Computed values

Task: estimate the r2SCAN+rVV10 result for ZrO₂:Nb,N (antipolar Pbca, Nb = 12.5% of cations, N = 6.25% of anions) (stress-free, one quasi-random Zr28Nb4O60N4 cell).
Answer: effective coordination number of O 3.4 and mean bond length of O 2.140 Å

Q: What does r2SCAN+rVV10 give for monoclinic (P21/c) Hf0.5Zr0.5O2 with Be on 3.12% of the cation sites and compensating vacancies on 1.56% of the O sites (stress-free, one quasi-random Zr16Hf15BeO63 cell)?
A: The effective coordination number of O is 3.3 and the mean bond length of O is 2.103 Å.

Task: estimate the r2SCAN+rVV10 result for t-Hf₀.₅Zr₀.₅O₂:Gd (P42/nmc) with 12.5% Gd on the cation sublattice and 3.12% charge-compensating V_O on the O sublattice (clamped to the polar phase's (111) plane at 0% biaxial strain, in its own lowest orientation, one quasi-random Hf14Zr14Gd4O62 cell) (remark: the tetragonal cell is distorted, and is tetragonal only on average; nearer to cubic than to tetragonal).
Answer: effective coordination number of O 3.5 and mean bond length of O 2.169 Å

Q: What does r2SCAN+rVV10 give for Hf₀.₅Zr₀.₅O₂ (polar orthorhombic Pca2₁) doped with Mg on 3.12% of the cation sublattice and charge-balanced by vacancies on 1.56% of O sites (clamped to the polar phase's (111) plane at -3% biaxial strain, in its own lowest orientation, one quasi-random Zr16Hf15MgO63 cell)?
A: The effective coordination number of O is 3.4 and the mean bond length of O is 2.113 Å.

Task: estimate the r2SCAN+rVV10 result for tetragonal P42/nmc Hf₀.₅Zr₀.₅O₂ with Ge substituting 6.25% of the cations (clamped to the polar phase's (001) plane at +1% biaxial strain, in its own lowest orientation, one quasi-random Hf15Zr15Ge2O64 cell) (remark: the tetragonal cell is distorted, and is tetragonal only on average).
Answer: effective coordination number of O 2.9 and mean bond length of O 2.094 Å

Task: estimate the r2SCAN+rVV10 result for tetragonal (P42/nmc) HfO₂ co-doped with Y on 12.5% and Si on 6.25% of the cation sites, with compensating vacancies on 3.12% of the O sites (stress-free, one quasi-random Hf26Y4Si2O62 cell).
Answer: effective coordination number of O 3.1 and mean bond length of O 2.082 Å

Task: estimate the r2SCAN+rVV10 result for tetragonal (P42/nmc) HfO₂ co-doped with 6.25 at.% Al and 6.25 at.% P (cation basis) (stress-free, one quasi-random Hf28Al2P2O64 cell) (remark: the tetragonal cell is distorted, and is tetragonal only on average).
Answer: effective coordination number of O 2.9 and mean bond length of O 2.029 Å

Q: What does r2SCAN+rVV10 give for antipolar orthorhombic (Pbca) Hf0.5Zr0.5O2 with Er on 18.8% of the cation sites and compensating vacancies on 4.69% of the O sites (stress-free, one quasi-random Hf13Zr13Er6O61 cell) (remark: the antipolar phase is strongly distorted; a more distorted form of the stress-free antipolar phase is lower)?
A: The effective coordination number of O is 3.4 and the mean bond length of O is 2.153 Å.

Task: estimate the r2SCAN+rVV10 result for the antipolar Pbca phase of Hf₀.₅Zr₀.₅O₂ with 6.25% Ce substitution on the cation sublattice (clamped to the polar phase's (001) plane at -1% biaxial strain, in its own lowest orientation, one quasi-random Hf15Zr15Ce2O64 cell).
Answer: effective coordination number of O 3.4 and mean bond length of O 2.142 Å

Q: What does r2SCAN+rVV10 give for t-Hf₀.₅Zr₀.₅O₂:Al (P42/nmc) with 6.25% Al on the cation sublattice and 1.56% charge-compensating V_O on the O sublattice (clamped to the polar phase's (111) plane at +1% biaxial strain, in its own lowest orientation, one quasi-random Hf15Zr15Al2O63 cell) (remark: the tetragonal cell is distorted, and is tetragonal only on average)?
A: The effective coordination number of O is 3.1 and the mean bond length of O is 2.103 Å.

Q: What does r2SCAN+rVV10 give for scandium-doped Hf₀.₅Zr₀.₅O₂, monoclinic P21/c polymorph, 6.25% cation-site substitution, 1.56% of O sites vacant as compensation (clamped to the polar phase's (111) plane at +2% biaxial strain, in its own lowest orientation, one quasi-random Hf15Zr15Sc2O63 cell)?
A: The effective coordination number of O is 3.4 and the mean bond length of O is 2.126 Å.

Task: estimate the r2SCAN+rVV10 result for monoclinic (P21/c) HfO2 with Lu on 12.5% of the cation sites and Nb on 12.5% of the cation sites (stress-free, one quasi-random Hf24Lu4Nb4O64 cell).
Answer: effective coordination number of O 3.4 and mean bond length of O 2.122 Å

Q: What does r2SCAN+rVV10 give for ZrO₂:Ta,N (antipolar Pbca, Ta = 3.12% of cations, N = 1.56% of anions) (stress-free, one quasi-random Zr31TaO63N cell)?
A: The effective coordination number of O is 3.4 and the mean bond length of O is 2.145 Å.

Task: estimate the r2SCAN+rVV10 result for Pca21-phase HfO₂ doped with 6.25% Al and 6.25% Sc (cation-site basis) and containing 3.12% compensating O vacancies (O-site basis) (stress-free, one quasi-random Hf28Al2Sc2O62 cell).
Answer: effective coordination number of O 3.3 and mean bond length of O 2.105 Å

Q: What does r2SCAN+rVV10 give for monoclinic P21/c ZrO₂ co-doped with Sc (12.5%) and Ta (12.5%) on the cation sublattice (stress-free, one quasi-random Zr24Sc4Ta4O64 cell)?
A: The effective coordination number of O is 3.4 and the mean bond length of O is 2.125 Å.

Task: estimate the r2SCAN+rVV10 result for dual cation-doped m-ZrO₂ (P21/c) with Y on 6.25% and Ti on 3.12% of cation sites and charge-compensating vacancies on 1.56% of O sites (stress-free, one quasi-random Zr29Y2TiO63 cell).
Answer: effective coordination number of O 3.4 and mean bond length of O 2.139 Å

Q: What does r2SCAN+rVV10 give for Hf₀.₅Zr₀.₅O₂ (polar orthorhombic Pca2₁) doped with Ni on 9.38% of the cation sublattice and charge-balanced by vacancies on 4.69% of O sites (stress-free, one quasi-random Zr15Hf14Ni3O61 cell)?
A: The effective coordination number of O is 3.4 and the mean bond length of O is 2.121 Å.

Task: estimate the r2SCAN+rVV10 result for rocksalt AlN co-doped with 8.33% Be on the cation sublattice and 8.33% O on the anion sublattice (stress-free, one quasi-random Al44Be4N44O4 cell).
Answer: effective coordination number of O 4.6 and mean bond length of O 1.983 Å

Task: estimate the r2SCAN+rVV10 result for wurtzite Zn₀.₆₇Mg₀.₃₃O doped with Hf (2.08% of cation sites), charge-compensated by cation vacancies (2.08% of cation sites) (stress-free, one quasi-random Zn30Mg16HfO48 cell).
Answer: effective coordination number of O 3.9 and mean bond length of O 1.970 Å

Q: What does r2SCAN+rVV10 give for antipolar orthorhombic (Pbca) HfO2 with Gd on 6.25% of the cation sites, Si on 3.12% of the cation sites and compensating vacancies on 1.56% of the O sites (stress-free, one quasi-random Hf29Gd2SiO63 cell)?
A: The effective coordination number of O is 3.2 and the mean bond length of O is 2.104 Å.

Task: estimate the r2SCAN+rVV10 result for titanium-doped Hf₀.₅Zr₀.₅O₂ in the polar Pca2_1 phase, Ti on 6.25% of cation sites ((001) film at -2% biaxial strain, one quasi-random Hf15Zr15Ti2O64 cell).
Answer: effective coordination number of O 3.4 and mean bond length of O 2.111 Å

Q: What does r2SCAN+rVV10 give for antipolar orthorhombic (Pbca) HfO2 with La on 3.12% of the cation sites, Sc on 3.12% of the cation sites and compensating vacancies on 1.56% of the O sites (stress-free, one quasi-random Hf30LaScO63 cell)?
A: The effective coordination number of O is 3.4 and the mean bond length of O is 2.132 Å.

Q: What does r2SCAN+rVV10 give for Hf₀.₅Zr₀.₅O₂ (polar orthorhombic Pca2₁) doped with Y on 12.5% of the cation sublattice and charge-balanced by vacancies on 3.12% of O sites ((111) film at -2% biaxial strain, one quasi-random Hf14Zr14Y4O62 cell)?
A: The effective coordination number of O is 3.4 and the mean bond length of O is 2.135 Å.

Task: estimate the r2SCAN+rVV10 result for polar orthorhombic (Pca21) Hf0.5Zr0.5O2 with Ti on 12.5% of the cation sites (stress-free, one quasi-random Hf14Zr14Ti4O64 cell).
Answer: effective coordination number of O 3.3 and mean bond length of O 2.114 Å

Q: What does r2SCAN+rVV10 give for silicon-doped Hf₀.₅Zr₀.₅O₂ in the polar Pca2_1 phase, Si on 6.25% of cation sites ((111) film at -2% biaxial strain, one quasi-random Hf15Zr15Si2O64 cell)?
A: The effective coordination number of O is 3.1 and the mean bond length of O is 2.075 Å.

Task: estimate the r2SCAN+rVV10 result for non-polar orthorhombic (Pbcn) Hf0.5Zr0.5O2 with Mn on 3.12% of the cation sites and compensating vacancies on 1.56% of the O sites (stress-free, one quasi-random Zr16Hf15MnO63 cell).
Answer: effective coordination number of O 2.9 and mean bond length of O 2.086 Å

Q: What does r2SCAN+rVV10 give for monoclinic (P21/c) Hf0.5Zr0.5O2 with Ga on 6.25% of the cation sites and compensating vacancies on 1.56% of the O sites (stress-free, one quasi-random Hf15Zr15Ga2O63 cell)?
A: The effective coordination number of O is 3.4 and the mean bond length of O is 2.120 Å.

Q: What does r2SCAN+rVV10 give for antipolar orthorhombic (Pbca) ZrO2 with Y on 6.25% of the cation sites and Ta on 6.25% of the cation sites (stress-free, one quasi-random Zr28Y2Ta2O64 cell)?
A: The effective coordination number of O is 3.4 and the mean bond length of O is 2.144 Å.

Q: What does r2SCAN+rVV10 give for Pbca-phase Hf₀.₅Zr₀.₅O₂:V (V on 12.5% of cation sites) with compensating cation vacancies on 3.12% of cation sites (stress-free, one quasi-random Zr14Hf13V4O64 cell)?
A: The effective coordination number of O is 3.0 and the mean bond length of O is 2.069 Å.

Task: estimate the r2SCAN+rVV10 result for tetragonal (P42/nmc) Hf0.5Zr0.5O2 with Sr on 9.38% of the cation sites and compensating vacancies on 4.69% of the O sites (stress-free, one quasi-random Zr15Hf14Sr3O61 cell) (remark: the tetragonal cell is distorted, and is tetragonal only on average; nearer to cubic than to tetragonal).
Answer: effective coordination number of O 3.4 and mean bond length of O 2.157 Å

Task: estimate the r2SCAN+rVV10 result for non-polar orthorhombic (Pbcn) Hf0.5Zr0.5O2 with Ti on 37.5% of the cation sites (stress-free, one quasi-random Ti12Hf10Zr10O64 cell).
Answer: effective coordination number of O 2.8 and mean bond length of O 2.023 Å

Task: estimate the r2SCAN+rVV10 result for calcium-doped Hf₀.₅Zr₀.₅O₂, monoclinic P21/c polymorph, 3.12% cation-site substitution, 1.56% of O sites vacant as compensation (clamped to the polar phase's (001) plane at 0% biaxial strain, in its own lowest orientation, one quasi-random Zr16Hf15CaO63 cell).
Answer: effective coordination number of O 3.4 and mean bond length of O 2.133 Å